1. HfZr2 (C2/m, monoclinic), (11-2) surface plane: r2SCAN work function 3.81 eV
2. P solute in (001)-oriented Si (−2% strain) in contact with Br at Δμ = 0 eV: VASP (PBE) chemical potential for surface clearing -0.896 eV, average surface stress -0.193 N/m, margin to a phase boundary 0.85 eV